Task: estimate the HSE06 hybrid DFT result for La4BiO4I (No. 123).
Answer: volume per atom 23.5 Å3/atom